Calculated properties

formula  space group  case  measured  theory  remark  result
TiSi3C4  P3m1, No. 156  -  -  r2SCAN  -  formation enthalpy -0.28 eV/atom
LiBeP  R-3m  -  -  r2SCANh  -  calculated bandgap energy 1.86 eV
RuPt4  R-3m, No. 166  -  -  HISS  -  DOS near EF (about ±0.2 eV) 0.842 states/eV per atom
TaCr2SiC4  P3m1  at 4.5 GPa  -  r2SCAN+SOC  -  magnetic moment per atom 0.45 μ_B/atom
chalcopyrite ZnSiN2  -  -  -  SevenNet-0 (machine-learned potential)  -  formation enthalpy -0.82 eV/atom
SnSi2  I-4m2, No. 119  -1% equibiaxial strain in (001)  -  GFN1-xTB (tight binding)  -  volume 24.9 A^3/atom
Ag2HgPbS2TeSe  P1, No. 1  -  -  MACE-MPA-0 (machine-learned potential)  -  minimum optical phonon frequency ω_min at the Γ point (imaginary modes negative) 22.57 cm⁻¹
IrPdCuAl  F-43m  -1% uniaxial strain along [110]  -  r2SCAN  -  volume 13.3 A^3/atom
In3Pt2  C2/m, No. 12  -  -  PBEsol  doubtful  a 7.873 Å
CaAg2GeS4  I222, No. 23  -  -  PBEsol  without LO-TO splitting  highest optical phonon frequency at Γ 382 cm⁻¹
MgAg2GeO4  I-4  -  -  r2SCAN  -  electron effective mass m* 0.30 mₑ
NbHf5C6  P-3m1, No. 164  -  -  SG4  -  DOS near EF (about ±0.4 eV) 0.209 states/eV per atom
Mg3Pt2Au  P4/mmm, No. 123  -0.75% equibiaxial strain in (110)  -  AM05  -  calculated bandgap energy 0.00 eV
ScIn2N3  Imm2, No. 44  -  -  DD-RSH-CAM  -  calculated minimum direct band gap 2.252 eV
ZrV3  Fm-3m  -  -  r2SCAN+SOC  -  volume 15.4 A^3/atom
ZnSiO3  R3c, No. 161  -  -  MACE-MPA-0+D3(BJ) (machine-learned potential)  -  minimum optical phonon frequency ω_min at the Γ point (imaginary modes negative) 83.85 cm⁻¹
SrPdAg4  F-43m, No. 216  -  -  MACE-MPA-0 (machine-learned potential)  -  formation enthalpy -0.19 eV/atom
β-GaN  -  -  density 6.095 g/cm³ (zincblende), a = 4.52 Å (β)  r2SCAN  -  theoretical density 6.077 g/cc; average distance from each atom to its closest neighbor 1.951 Å; a 4.506 Å; mean interatomic distance between gallium and its 4 nearest neighbouring atoms 1.951 Å
MgCuO2  P4/mmm, No. 123  -  -  MACE-MPA-0 (machine-learned potential)  -  elastic stiffness c11 314.6 GPa; elastic stiffness c12 202.6 GPa; elastic stiffness c13 -2.31 GPa; elastic stiffness c33 260.8 GPa; elastic stiffness c44 -7.90 GPa
In2Al3As5  I-4m2, No. 119  under 4 GPa pressure  -  PBEsol  without LO-TO splitting  highest optical phonon frequency at Γ 384 cm⁻¹
CaMnS2O8  C2/m, No. 12  -  -  PBEsol  without LO-TO splitting  highest optical phonon frequency at Γ 1209 cm⁻¹
YNbAl4  F-43m, No. 216  -  -  MACE-MPA-0 (machine-learned potential)  -  formation enthalpy -0.38 eV/atom
YRu2Ge2  I4/mmm, No. 139  -  -  LDA  -  formation enthalpy -0.67 eV/atom
Au6Sb3Te2Se  Cm, No. 8  -  -  r2SCAN  -  DOS near EF (about ±0.4 eV) 0.400 states/eV per atom; Γ-point frequency of the computational cell's topmost phonon branch 147.2 cm⁻¹; ΔH_mix relative to Au2SbTe (R3m) and Au2SbSe (R3m) 2.402 meV/atom
PbAgBi  P6_3mc, No. 186  cell parameters taken from CdAgBi  -  PBEsol  -  DOS near EF (about ±0.2 eV) 0.350 states/eV per atom
Cd2Mg2STe2Se  Amm2, No. 38  -  -  PBEsol  -  bulk modulus B 45 GPa
Cd2Hg2STe3  Pmm2, No. 25  -  -  r2SCAN  -  volume 32.7 A^3/atom
Sr2ZnO2Cl2  C2/m, No. 12  -  -  AM05  -  minimum optical phonon frequency ω_min at the Γ point (imaginary modes negative) 68.54 cm⁻¹
Cd2I3Cl3  C2, No. 5  -  -  N12  -  Hill shear modulus 1.37 GPa; VRH Young's modulus 3.26 GPa; Γ-point frequency of the computational cell's topmost phonon branch 265.1 cm⁻¹; Poisson's ratio (Hill) 0.191; longitudinal wave velocity of the polycrystalline aggregate 1.119 km/s; speed of sound (shear waves, polycrystal) 0.692 km/s
zinc-blende BeO  -  under 8 GPa pressure  BeO (P63mc) at ambient pressure: band gap 10.6 eV  HSE06  -  calculated minimum direct band gap 9.941 eV
NbAgGa2  P4/mmm, No. 123  -  -  PBEsol  doubtful  mean Fermi velocity ⟨vF⟩ 5.660 10⁵ m/s
Li2HgSiS3Se  Cm, No. 8  -  -  GW (G0W0@PBE)  -  calculated minimum direct band gap 2.950 eV